crystal	system	theory	remark	average length of the bonds undergoing the stretching vibration [Å]
Q³ α-cristobalite SiO2(101) surface (4.9 SiOH nm⁻²)	band of the antisymmetric Hf-Cl stretch of Cl bonded to Hf (one mode per cell) at the reacting site after the step Zn-O-H* + HfCl4 → Zn-O-HfCl3* + HCl (earlier: ZnMe2 binds at O-H and loses Me as CH4, then H2O replaces the grafted group's Me with OH, releasing CH4), cell area 1.6 nm²	DFT-PBEsol	the product may have lower forms	2.318